At the r2SCAN meta-GGA level, neutral antisite gallium on the cobalt sublattice in silver cobalt gallium fluoride (AgCo2GaF8) in Cmmm, #65 (24 atoms per supercell) (remark: not the ground state) shows a mean outward shift of the defect site's first shell of neighbours of -0.160 Å and a largest shift of a host atom of 0.367 Å.
According to r2SCAN+rVV10, the neutral cobalt vacancy in cobalt iodide (CoI3) in C2/m, #12 (32 atoms per supercell) has a mean outward shift of the defect site's first shell of neighbours of 0.129 Å and a largest shift of a host atom of 0.159 Å.
At the r2SCAN meta-GGA level, the neutral oxygen vacancy (4-fold site) in Ag2In2GeO6 in C2/m, #12 (33 atoms per supercell) shows a mean outward shift of the defect site's first shell of neighbours of -0.172 Å and a largest shift of a host atom of 0.582 Å.
According to r2SCAN meta-GGA, a neutral Sc-on-Al antisite in Sc6Al2CN in Fm-3m (40-atom cell) has a mean outward shift of the defect site's first shell of neighbours of 0.046 Å and a largest shift of a host atom of 0.049 Å.
At the r2SCAN meta-GGA level, the neutral potassium vacancy in K2BaCuN6O12 in Fmmm, #69 (44 atoms per supercell) shows a mean outward shift of the defect site's first shell of neighbours of 0.203 Å and a largest shift of a host atom of 0.286 Å.
At the r2SCAN meta-GGA level, a neutral V vacancy in Ti3VC2N2 in P4/mmm (32-atom cell) shows a mean outward shift of the defect site's first shell of neighbours of 0.076 Å and a largest shift of a host atom of 0.080 Å.
At the HSE06 hybrid DFT level, the neutral oxygen vacancy (next to 2 La and 2 Lu) in lanthanum yttrium lutetium oxide (La4YLuO9) in Cm, #8 (30 atoms per supercell) shows a mean outward shift of the defect site's first shell of neighbours of 0.046 Å and a largest shift of a host atom of 0.071 Å.
According to DFT (PBEsol), a neutral Ag vacancy in Ag2Cr3TaS8 in R-3m (28-atom cell) has a mean outward shift of the defect site's first shell of neighbours of -0.123 Å and a largest shift of a host atom of 0.315 Å.
At the r2SCAN meta-GGA level, the neutral silicon vacancy in yttrium osmium silicide (YOs2Si2) in I4/mmm, #139 (25 atoms per supercell) shows a mean outward shift of the defect site's first shell of neighbours of -0.185 Å and a largest shift of a host atom of 0.256 Å.
According to r2SCAN+D3(BJ), neutral antisite tin on the palladium sublattice in palladium tin sulfide (PdSnS4) in C2/m, #12 (36 atoms per supercell) has a mean outward shift of the defect site's first shell of neighbours of 0.155 Å and a largest shift of a host atom of 0.166 Å.
At the DFT (PBEsol) level, neutral antisite indium on the tellurium sublattice in ordered InTe0.5S0.5 in Pmn21, #31 (32 atoms per supercell) shows a mean outward shift of the defect site's first shell of neighbours of 0.116 Å and a largest shift of a host atom of 0.396 Å.
At the r2SCAN meta-GGA level, the neutral hafnium vacancy (next to 2 B and 3 N) in Hf4BN2 in Cmcm, #63 (42 atoms per supercell) shows a mean outward shift of the defect site's first shell of neighbours of 0.138 Å and a largest shift of a host atom of 0.262 Å.
According to r2SCAN+D3(BJ), the neutral bismuth vacancy in BiSBr in P21/m, #11 (24 atoms per supercell) has a mean outward shift of the defect site's first shell of neighbours of -0.357 Å and a largest shift of a host atom of 2.315 Å.
According to r2SCAN meta-GGA, the neutral oxygen vacancy (5-fold site) in sodium barium tantalum oxide (NaBa2Ta3O9) in P-3m1, #164 (30 atoms per supercell) has a mean outward shift of the defect site's first shell of neighbours of 0.017 Å and a largest shift of a host atom of 0.039 Å.
According to HSE06 hybrid DFT, a neutral O vacancy (site 2 of 3) in BaPtAs2O8 in C2/m (36-atom cell) has a mean outward shift of the defect site's first shell of neighbours of -0.167 Å and a largest shift of a host atom of 0.327 Å.
According to r2SCAN meta-GGA, a neutral C vacancy (next to 3 Nb and 3 Y) in Y2Nb2C3 in P-1 (35-atom cell) has a mean outward shift of the defect site's first shell of neighbours of 0.076 Å and a largest shift of a host atom of 0.156 Å.
At the r2SCAN meta-GGA level, neutral antisite germanium on the tin sublattice (site 4 of 5) in Sn5Ge2Si5 in P3m1, #156 (36 atoms per supercell) shows a mean outward shift of the defect site's first shell of neighbours of -0.140 Å and a largest shift of a host atom of 0.162 Å.
At the r2SCAN meta-GGA level, neutral antisite antimony on the gallium sublattice (next to 2 P and 2 Sb) in ordered In0.5Ga0.5P0.5Sb0.5 in Pmm2, #25 (32 atoms per supercell) shows a mean outward shift of the defect site's first shell of neighbours of 0.201 Å and a largest shift of a host atom of 0.413 Å.
At the r2SCAN meta-GGA level, neutral antisite gold on the titanium sublattice in TiNbAu intermetallic in P4/nmm, #129 (24 atoms per supercell) shows a mean outward shift of the defect site's first shell of neighbours of 0.024 Å and a largest shift of a host atom of 0.060 Å.
According to r2SCAN meta-GGA, the neutral gallium vacancy (4-fold site) in Sr2Cu4Ga3Sn intermetallic in P-4m2, #115 (30 atoms per supercell) has a mean outward shift of the defect site's first shell of neighbours of 0.141 Å and a largest shift of a host atom of 0.186 Å.
According to r2SCAN meta-GGA, a neutral Pt vacancy (site 2 of 4) in WPt9In2 in P4/mmm (24-atom cell) has a mean outward shift of the defect site's first shell of neighbours of -0.042 Å and a largest shift of a host atom of 0.169 Å.
At the r2SCAN meta-GGA level, a neutral Be vacancy in Cs4BeP2 in R-3m (28-atom cell) shows a mean outward shift of the defect site's first shell of neighbours of -0.834 Å and a largest shift of a host atom of 0.834 Å.
According to r2SCAN meta-GGA, the neutral zinc vacancy (6-fold site) in SrZn2In intermetallic in R3m, #160 (32 atoms per supercell) has a mean outward shift of the defect site's first shell of neighbours of -0.052 Å and a largest shift of a host atom of 0.286 Å.
According to r2SCAN meta-GGA, neutral antisite antimony on the gallium sublattice (next to 2 As and 2 Sb) in ordered GaAs0.25Sb0.75 in P-4m2, #115 (32 atoms per supercell) has a mean outward shift of the defect site's first shell of neighbours of 0.243 Å and a largest shift of a host atom of 0.283 Å.